Computed values

Calculations on Bi_B in cubic boron monoarsenide [F-43m] (net spin moment: 1 μB for charge +1, 0 μB for charge 0) with HISS yield a total mass-weighted distortion ΔQ (+1/0) of 5.63 amu^½ Å and a max. atomic displacement, +1/0 of 0.42 Å.
Calculations on the (V_In–Zn_In) defect complex in cubic diindium trioxide (first In site 6-coordinate by O, mean 2.18 Å, second In site 6-coordinate by O, mean 2.19 Å, spin-only moments 3 μB (charge +1) and 2 μB (charge 0)) with HSE06 (remark: the same atoms are lower as another defect; the spin is unsure) yield a total mass-weighted distortion ΔQ (+1/0) of 2.90 amu^½ Å and a max. atomic displacement, +1/0 of 0.16 Å.